Calculated properties

Crystal & Space group & Functional & Energy relative to the Pma2 structure [meV/atom] \\
\hline
orthorhombic CuBiO₂ & Immm, #71 & DFT-PBEsol & -157.8 \\